Computed values

RuIr₂Zn₉(0001) surface (P6₃/mmc)
functional: the study of adsorption in HSE06+D4 (starting from r2SCAN's structures)
HSE06+D4 adsorption energy of carbon: 4.06 eV
ΔE_ads(CH₃) at the HSE06-D4 level: 0.67 eV
ΔΔE_ads(C − CH₃) with the D4-corrected HSE06 hybrid functional: 3.39 eV

Ba₂RuN₄(110) surface (Pnma)
functional: r2SCAN+rVV10
surface energy per unit area: 0.97 J m⁻²

Mn₂Co₃As (P3̄m1)
functional: DFT-r2SCAN
magnetic moment per atom: 1.67 μB per atom

B7O2N5F2 (P21)
functional: r2SCAN+rVV10
magnetic moment per atom: 0.00 μB per atom

CCTO (CCTO)
functional: PET-OMat corrected by r2SCAN+U, by classical dynamics
E_a for O diffusion (2% O-site vacancies, DFT-corrected MLIP-MD): 0.84 eV
log₁₀ of the oxygen self-diffusion coefficient (or its upper limit) from molecular dynamics with a DFT-corrected interatomic potential at 1200 K with 2% of O sites vacant: -7.31 cm²/s
base-10 logarithm of the partial ionic conductivity of oxygen at 1200 K with 2% of O sites unoccupied (value or upper bound): -1.66 log₁₀ of S/cm

Gd₂NH₃ (Pn3̄m)
functional: DFT-HSE06
remark: the magnetic order is undecided
largest atom-resolved magnetic moment: 6.88 μ_B
saturation magnetisation μ_0M_s: 0.00 T

Na₂Si₇As₆ (P2₁/m)
functional: r2SCAN+rVV10
magnetic moment per atom: 0.00 μB per atom

PbBi₂₂TcAs₈Se₂₄ (P1)
functional: r2SCAN+rVV10
average volume per atom: 29.6 Å³ per atom

Zr₂Si₂TeSe (P4mm)
functional: DFT-r2SCAN
magnetic moment per atom: 0.00 μB per atom

Cd₂Zn₂PSe₂Br (P1)
functional: DFT-HSE06
calculated E_g^dir: 2.07 eV
calculated band gap including spin-orbit coupling: 2.00 eV

sodium metaaluminate (NaAlO₂) (Cm)
functional: DFT-r2SCAN
ΔH_f: -2.77 eV per atom
observed: NaAlO2 (Pna21): formation enthalpy -1135.1 kJ/mol (298 K)

Re₅Al₈ (I4/mmm)
functional: DFT-r2SCAN
theoretical density: 10.30 g cm⁻³
E_hull (compound itself excluded from the hull): 155 meV atom⁻¹
cohesive energy (E_coh): 5.32 eV per atom
DOS at E_F: 0.52 per eV per atom

Zr₂Ga(112̄0) surface (P6₃/mmc)
functional: DFT-r2SCAN
surface energy per unit area: 1.70 J m⁻²

Fe2GaV3O12 (P-1)
functional: r2SCAN+U
magnetic moment per atom: 0.00 μB per atom

Ti4Ir7Ge6 (Im-3m)
functional: DFT-r2SCAN
rigidity modulus: 96 GPa
elastic modulus: 251 GPa

LaNb₃O₉(100) surface (Pmma)
functional: DFT-PBEsol
surface energy per unit area: 1.00 J m⁻²

Ca2SnGeTe4 (R-3m)
functional: DFT-r2SCAN
theoretical density: 5.17 g cm⁻³
E_hull (compound itself excluded from the hull): 82 meV atom⁻¹
cohesive energy (E_coh): 3.51 eV per atom

ZnCoP₂S₆ (P2₁)
functional: r2SCAN+rVV10
rigidity modulus: 22 GPa
elastic modulus: 55 GPa

Zn₁₅Sn(CN₂)₁₆(101̄) surface (C2)
functional: DFT-r2SCAN
surface energy per unit area: 1.43 J m⁻²

Nb2S3 (P-31m)
functional: DFT-r2SCAN
rigidity modulus: 35 GPa
elastic modulus: 87 GPa

RbGaH3 (P-1)
functional: DFT-HSE06
calculated bandgap: 4.25 eV

TiW₄N₆ (C222₁)
functional: DFT-r2SCAN
calculated E_g^dir: 0.26 eV

magnesium tetraboride (MgB₄) (Pnma)
functional: G0W0@r2SCAN
quasi-particle gap from single-shot GW: 0.79 eV

CuMnS₂(015) surface (Pnma)
functional: DFT-r2SCAN
E_vac − E_F: 5.48 eV